First-principles data

When a (103)-oriented Sc₄PdZn₃ surface (#123) is calculated with r2SCAN, the surface energy is 1.5 J/m².

When a (012)-oriented SrMg₄Pd surface (#51) is calculated with r2SCAN, the surface energy is 0.8 J/m².

We ran r2SCAN+rVV10 on the (103) surface of ZrPd2 (I4/mmm) and found that its surface energy is 2.1 J/m².

We ran r2SCAN on a (010)-oriented VFe₁₄Al surface (#65) and found that its surface energy is 2.5 J/m².

When a (12-32)-oriented Rb₃CuTe₂ surface (#167) is calculated with r2SCAN+rVV10, the surface energy is 0.3 J/m².

We ran r2SCAN on a (211)-oriented NiMnFeO₄ surface (#74) and found that its surface energy is 1.4 J/m².

We ran r2SCAN+rVV10 on a (0001)-oriented hcp Tm surface and found that its surface energy is 1.3 J/m².

We ran r2SCAN on the (001) surface of SrZr2O5 (Pnma) and found that its surface energy is 1.0 J/m².